Computed values

Crystal  Case  Functional  Hirshfeld partial charge on indium [e]  Hirshfeld charge per Cl atom [e]  Hirshfeld charge on the tert-butanethiolato ligand [e]  In Hirshfeld spin population  Unpaired spin population on each chlorine from Hirshfeld analysis  Hirshfeld spin population on the tert-butanethiolato ligand
gaseous InCl2(StBu)⁻  doublet, anion of: (tert-butanethiolato)dichloroindium  ωB97X-D3(BJ)  0.23  -0.42  -0.41  0.68  0.09  0.15